First-principles data

formula, symmetry, theory, magnetic moment [μB/atom]
Cu3Ba4LiO6, No. 229, r2SCAN, 0.0
Au, Fm-3m, PBE, 0.0